We ran HISS on a Si dangling bond (backed by three O) with added Cl near the interface of SiO2 on Si(001) (model 2) (2.6 Å into the amorphous SiO2 from interface 1) (remark: one site in one model; the site was built around H, so may be tight; a lower structure may be missing; not checked against measurements) and found that its binding energy of Cl relative to a free Cl atom (positive if bound), charge state 0 before and after binding is 4.63 eV, its E_bind (isolated Cl atom reference, EF = EV + Eg/2 of Si, > 0 if bound) is 4.63 eV and its binding energy relative to an isolated Cl atom with the Fermi level at the Si conduction band minimum (positive = bound) is 4.63 eV.

When Cl at an O vacancy near the interface of amorphous Al2O3 with ZnO(11-20) (in the amorphous Al2O3, 0.5 Å away from interface 1) is calculated with HISS (remark: one site in one model; a lower structure may be missing; not checked against measurements), the binding energy of Cl in the p-type limit (EF at the ZnO VBM, free-atom reference, positive if bound) is -1.06 eV, the E_bind(Cl) (isolated-atom reference, exothermic positive, EF at midgap of ZnO) is 0.66 eV and the energy cost of removing the bound Cl as a free atom with EF at the conduction band edge of ZnO is 2.38 eV.